First-principles data

## Pd2Ge (P31m), point defect Mn_Ge (site 1 of 2), 1 in 9
hybrid DFT (HSE06) results
DOS near E_F (about ±0.4 eV): 0.224 states/eV per atom
spin polarization near E_F: 3.90 %
total magnetization of the cell: 5.02 μ_B
largest local magnetic moment (spin contribution): 4.435 μ_B

## HfFe4Al8 (I4/mmm)
DFT (PBEsol) results
DOS near E_F (about ±0.4 eV): 0.538 states/eV per atom
spin polarization near E_F: -16.34 %
largest local magnetic moment (spin contribution): 1.257 μ_B

## MoReS3Te (Pm), point defect P_S (site 1 of 3), 8.33% P
r²SCAN+D3(BJ) results
remark: doubtful: the cells may differ in a second way, such as a distortion that only some of them made, so their differences needn't come from the stated change
DOS near E_F (about ±0.4 eV): 0.334 states/eV per atom

## Hf2GaC (R-3m), neutral point defect V_C, 28-atom cell
hybrid DFT (HSE06) results
DOS near E_F (about ±0.4 eV): 0.280 states/eV per atom

## CaZnGe (P6_3/mmc)
DFT-LDA results
DOS near E_F (about ±0.4 eV): 0.250 states/eV per atom

## Mn2Fe3Ni5 (P2/m), neutral point defect Mn_Ni (site 3 of 3), 30-atom cell
DFT (r2SCAN) results
remark: doubtful: the cells may be in different spin or electronic states, so their differences needn't come from the stated change
DOS near E_F (about ±0.4 eV): 0.662 states/eV per atom

## Sn5Ge7 (P3), point defect B_Ge (next to 4 Sn), 1 in 21
DFT (r2SCAN) results
DOS near E_F (about ±0.4 eV): 0.125 states/eV per atom

## TiAu2Sn (P4/mmm), neutral Sn-on-Au antisite, 32-atom cell
rev-vdW-DF2 results
DOS near E_F (about ±0.4 eV): 0.647 states/eV per atom

## Au5Cu4Ga2 (C2/m)
optB88-vdW results
DOS near E_F (about ±0.4 eV): 0.281 states/eV per atom

## Ni2CuAl (I-4m2)
AM05 results
DOS near E_F (about ±0.4 eV): 0.728 states/eV per atom

## SrPd2SiAs (I4mm), neutral point defect V_As, 25-atom cell
optPBE-vdW results
DOS near E_F (about ±0.4 eV): 0.487 states/eV per atom

## TaRuP (Pnma), point defect Cr_Ru, 1 in 8
DFT (r2SCAN) results
DOS near E_F (about ±0.4 eV): 0.426 states/eV per atom

## CuAl7 (P4/mmm), point defect Au_Cu, 1 in 4
hybrid DFT (HSE06) results
remark: doubtful
DOS near E_F (about ±0.4 eV): 0.296 states/eV per atom

## Fe5Sn (P-3m1), neutral point defect Sn_Fe (next to 8 Fe and 3 Sn), 36-atom cell
AM05 results
DOS near E_F (about ±0.4 eV): 0.768 states/eV per atom
spin polarization near E_F: -23.81 %
largest local magnetic moment (spin contribution): 2.466 μ_B

## TiSn2PtS8 (P2/m), neutral S vacancy (next to 2 Sn and 1 Ti), 24-atom cell
HSE06+D3(BJ) results
remark: doubtful: the run may have ended in a false, metastable or unconverged electronic or spin state
DOS near E_F (about ±0.4 eV): 0.104 states/eV per atom

## Cu2SiTe3 (Cm), neutral point defect Si_Te (next to 2 Cu and 2 Si), 30-atom cell
AM05 results
DOS near E_F (about ±0.4 eV): 0.290 states/eV per atom

## Cr3Si-type Mo3Sn, point defect La_Mo, 16.7% La
hybrid DFT (HSE06) results
DOS near E_F (about ±0.4 eV): 0.530 states/eV per atom

## Pd12Sn3Bi (P4/mmm), neutral point defect V_Pd (site 1 of 5), 32-atom cell
DFT (r2SCAN) results
DOS near E_F (about ±0.4 eV): 0.310 states/eV per atom

## Ag2Al (P2/m)
DFT-LDA results
DOS near E_F (about ±0.4 eV): 0.269 states/eV per atom

## Nb6WCN6 (P3m1), point defect Ta_Nb (site 2 of 6), 16.7% Ta
DFT-LDA results
DOS near E_F (about ±0.4 eV): 0.161 states/eV per atom

## CsCl-type CoFe
DFT (PBEsol) results
DOS near E_F (about ±0.4 eV): 0.868 states/eV per atom
spin polarization near E_F: -64.78 %
largest local magnetic moment (spin contribution): 2.736 μ_B
measured: ordered moment = 3.05 μB (ordered CsCl type, for Fe, approximate)

## 6R-TaS2 (R3m), I substituting for S (site 1 of 4), 2.78% I
r²SCAN-L results
remark: doubtful: the cells may differ in a second way, such as a distortion that only some of them made, so their differences needn't come from the stated change
DOS near E_F (about ±0.4 eV): 0.461 states/eV per atom

## TiTaFeCo (F-43m), neutral point defect Ta_Co, 32-atom cell
DFT (r2SCAN) results
DOS near E_F (about ±0.4 eV): 0.627 states/eV per atom
spin polarization near E_F: 49.75 %
largest local magnetic moment (spin contribution): 1.491 μ_B

## orthorhombic dicobalt silicide, point defect Pt_Co (site 1 of 2), 1 in 16
DFT (PBEsol) results
DOS near E_F (about ±0.4 eV): 0.944 states/eV per atom
spin polarization near E_F: -7.21 %
total magnetization of the cell: 4.304 μ_B
largest local magnetic moment (spin contribution): 0.453 μ_B